Computed values

formula; space group; system; functional; remark; result
IrPtSi2; Pmc2_1, No. 26; -; AM05; -; electronic DOS in a window of about ±0.2 eV centered on the Fermi energy 0.145 states/eV per atom
InCu2Sn4; R-3m, No. 166; -; HSE06 hybrid DFT; -; electronic DOS in a window of about ±0.2 eV centered on the Fermi energy 0.336 states/eV per atom
CmNi2; Fd-3m, No. 227; -; DFT-LDA; not the ground state; "electronic DOS in a window of about ±0.2 eV centered on the Fermi energy 0.460 states/eV per atom; electron spin polarization in an energy window around E_F -23.99 %; largest local spin magnetic moment μ_spin 6.457 μB"
Hf2PdIr; Fm-3m; -; DFT (PBEsol); -; "electronic DOS in a window of about ±0.2 eV centered on the Fermi energy 0.779 states/eV per atom; isotropic shear modulus μ (Hill approximation) 31.07 GPa; VRH Young's modulus 88.53 GPa; C11 209.3 GPa; C12 189.4 GPa; C44 63.42 GPa"
Nb3Ga2; P4/mbm, No. 127; -; HSE06 hybrid DFT; -; electronic DOS in a window of about ±0.2 eV centered on the Fermi energy 0.316 states/eV per atom
Sr2MnO2Cl2; I4/mmm, No. 139; -; DFT (PBEsol); -; "electronic DOS in a window of about ±0.2 eV centered on the Fermi energy 0.323 states/eV per atom; electron spin polarization in an energy window around E_F -71.73 %; largest local spin magnetic moment μ_spin 3.481 μB"
CeTeCl; P4/nmm, No. 129; -; DFT (PBEsol); -; "electronic DOS in a window of about ±0.2 eV centered on the Fermi energy 2.868 states/eV per atom; electron spin polarization in an energy window around E_F 98.51 %; largest local spin magnetic moment μ_spin 0.951 μB"
TiPtS2Se2; P-3m1, No. 164; at 6 GPa; r2SCAN+D3(BJ); -; electronic DOS in a window of about ±0.2 eV centered on the Fermi energy 0.204 states/eV per atom
Ni2Al; Cmc2_1, No. 36; at 10 GPa; DFT (PBEsol); -; electronic DOS in a window of about ±0.2 eV centered on the Fermi energy 0.710 states/eV per atom
PdNiAgSn; I-4m2, No. 119; -; rev-vdW-DF2; -; "electronic DOS in a window of about ±0.2 eV centered on the Fermi energy 0.495 states/eV per atom; mean carrier speed at the Fermi energy 7.204 10⁵ m/s"
BaYZn4; Immm, No. 71; on the lattice of CaYZn4; HSE06 hybrid DFT; -; electronic DOS in a window of about ±0.2 eV centered on the Fermi energy 0.619 states/eV per atom
ScSnTe; P4/nmm, No. 129; at 4 GPa; PBEsol+SOC; -; electronic DOS in a window of about ±0.2 eV centered on the Fermi energy 0.493 states/eV per atom
AuAg4In; P3m1, No. 156; -; r2SCAN+SOC; doubtful; electronic DOS in a window of about ±0.2 eV centered on the Fermi energy 0.256 states/eV per atom
Cu5Au; C2/m, No. 12; -; mTASK; -; electronic DOS in a window of about ±0.2 eV centered on the Fermi energy 0.258 states/eV per atom
Y2O; P6_3mc, No. 186; -; optB86b-vdW; -; electronic DOS in a window of about ±0.2 eV centered on the Fermi energy 0.894 states/eV per atom
alpha-Sr2VO4; I4/mmm, No. 139; +1% biaxial strain in the (001) plane; r2SCAN+rVV10; -; "electronic DOS in a window of about ±0.2 eV centered on the Fermi energy 0.329 states/eV per atom; electron spin polarization in an energy window around E_F 97.28 %; largest local spin magnetic moment μ_spin 0.995 μB"
MgNbCu4; F-43m; on the lattice of MgZrCu4; DFT (PBEsol); -; "electronic DOS in a window of about ±0.2 eV centered on the Fermi energy 0.861 states/eV per atom; ħω_p (directional average) 3.222 eV; orientationally averaged ρλ figure of merit 13.48 10⁻¹⁶ Ω m²"
YPd2Al3; P6/mmm; -; LDA (VWN); -; electronic DOS in a window of about ±0.2 eV centered on the Fermi energy 0.427 states/eV per atom
PdSn; P6_3/mmc, No. 194; -; WC; -; "electronic DOS in a window of about ±0.2 eV centered on the Fermi energy 0.482 states/eV per atom; mean carrier speed at the Fermi energy 8.225 10⁵ m/s"
PtTiTe3S; P3m1; -; v2-sregTM; -; "electronic DOS in a window of about ±0.2 eV centered on the Fermi energy 0.612 states/eV per atom; electron spin polarization in an energy window around E_F 57.04 %; largest local spin magnetic moment μ_spin 0.218 μB"
ScCo3B2; P6/mmm, No. 191; +2% uniaxial strain along [11-20]; WC; -; electronic DOS in a window of about ±0.2 eV centered on the Fermi energy 0.521 states/eV per atom
B5N3Sb2; Imm2; -; HSE06 hybrid DFT; -; electronic DOS in a window of about ±0.2 eV centered on the Fermi energy 0.124 states/eV per atom
P2SSe2; R-3m, No. 166; on the lattice of As2SSe2; DFT-LDA; -; electronic DOS in a window of about ±0.2 eV centered on the Fermi energy 0.103 states/eV per atom
NiAu; P4/nmm, No. 129; at 4 GPa; r2SCAN meta-GGA; -; "electronic DOS in a window of about ±0.2 eV centered on the Fermi energy 0.709 states/eV per atom; mean carrier speed at the Fermi energy 3.349 10⁵ m/s; electron spin polarization in an energy window around E_F -61.50 %; largest local spin magnetic moment μ_spin 0.682 μB"